optB88-vdW//r2SCAN+rVV10 gives the reaction Mo(NtBu)2(NMe2)* + H2 → MoH(NtBu)2* + HNMe2 on β-Si3N4(0001) with 6.0 OH and 6.0 NH per nm², carrying the product of O-H* + Mo(NtBu)2(NMe2)2 → O-Mo(NtBu)2(NMe2)* + HNMe2 (1.50 nm² cell) (remark: not checked against measurements; the precursor's own reaction is doubtful; the reference surface relaxed to a lower form; the slab has a lower form) a transition-state energy (relative to the separated reactants) of 1.44 eV, a reaction energy (from the separated reactants to the adsorbed products) of -0.02 eV, a reaction energy (from the separated reactants to the separated products) of 1.06 eV and a desorption energy of the gaseous product of 1.07 eV. ωB97M-V//r2SCAN+rVV10 gives the reaction [C6H6N]* + LaCp3 → C5H5* + [C6H6N]La(C5H5)2 (LaCp3 = tris(cyclopentadienyl)lanthanum) at a full inhibitor layer of aniline (bound by aniline + OH* → C6H6N* + H2O; 4.2 per nm²) on a-HfO₂ with an OH site density of 6.7 sites/nm² (1.19 nm² cell) (remark: not checked against measurements; from a constrained structure, not a true saddle; one patch of a glass that a learned potential made; the constraint may raise the top) a transition-state energy (relative to the separated reactants) of 1.26 eV and an activation barrier (from the adsorbed state) of 2.40 eV. optB88-vdW//r2SCAN+rVV10 predicts that the reaction WF6 → WF5* + F* on bare W(110) (1.13 nm² cell) (remark: r2SCAN+rVV10 missed its lab check on barriers) has a transition-state energy (relative to the separated reactants) of -1.65 eV. rev-vdW-DF2//r2SCAN+rVV10 predicts that the reaction Ru(EtCp)2 → Ru(EtCp)* + EtCp* (Ru(EtCp)2 = bis(ethylcyclopentadienyl)ruthenium) at a full inhibitor layer of aniline (bound by aniline → C6H6N* + H*; 2.7 per nm²), less one molecule per cell, on bare amorphous Al2O3 (1.11 nm² cell) (remark: not checked against measurements; an unconfirmed saddle; one patch of a glass that a learned potential made) has a transition-state energy (relative to the separated reactants) of 2.97 eV and a shift of the transition-state energy by the inhibitor (inhibited less uninhibited surface, each at its best site) of 2.26 eV. r2SCAN+rVV10 predicts that the reaction [C5H4N]* + MoCl5 → Cl* + [C5H4N]MoCl4* at a full inhibitor layer of pyridine (bound by pyridine → C5H4N* + ½ H2; 4.2 per nm²) on bare Pt(111) surface (1.67 nm² cell) (remark: not checked against measurements; from a constrained structure, not a true saddle) has a transition-state energy (relative to the separated reactants) of -0.86 eV. optB88-vdW//r2SCAN+rVV10 gives the reaction TiBr4 → TiBr3* + Br* at a full inhibitor layer of (dimethylamino)trimethylsilane (bound by SiMe3(NMe2) → SiC5H14N* + ½ H2; 1.9 per nm²), less one molecule per cell, on bare Ru(0001) surface (1.57 nm² cell) (remark: not checked against measurements; an unconfirmed saddle; the inhibitors move aside, over an unknown barrier) a transition-state energy (relative to the separated reactants) of -3.39 eV, an activation barrier (from the adsorbed state) of 0.41 eV and a shift of the transition-state energy by the inhibitor (inhibited less uninhibited surface, each at its best site) of 0.20 eV. RPBE//r2SCAN+rVV10 predicts that the reaction Ru(tmm)(CO)3 → C7H5O3Ru* + H* (by C-H scission; Ru(tmm)(CO)3 = tricarbonyl(trimethylenemethane)ruthenium) on bare Cu(111) surface (0.88 nm² cell) (remark: r2SCAN+rVV10 missed its lab check on barriers) has a transition-state energy (relative to the separated reactants) of 2.60 eV and a largest barrier from a minimum on the path itself of 1.18 eV. rev-vdW-DF2//r2SCAN+rVV10 predicts that the reaction O-H* + HfCl4 → O-HfCl3* + HCl at a full inhibitor layer of aniline (bound by aniline + OH* → C6H6N* + H2O; 3.3 per nm²) on hydroxylated (0001) surface of hexagonal La₂O₃ with 10.0 OH groups per nm² (1.20 nm² cell) (remark: not checked against measurements; from a constrained structure, not a true saddle; the slab has a lower form; the surface has many forms, and lower ones may exist) has a transition-state energy (relative to the separated reactants) of 0.71 eV, an activation barrier (from the adsorbed state) of 1.24 eV and a shift of the transition-state energy by the inhibitor (inhibited less uninhibited surface, each at its best site) of 2.80 eV.